Simulation summary

r2SCAN on HSE06 geometries gives Au on Si's site next to interstitial F in diamond cubic Si (space group Fd-3m) (charge -1, spin 1/2, about Cs symmetry, nucleus: Si with 3 Si at 2.32 to 2.36 Å and 1 Au at 2.43 Å, with the most spin) (remark: sensitive to the k-mesh) an atomic spin population (Voronoi partitioning) of 0.251 electrons.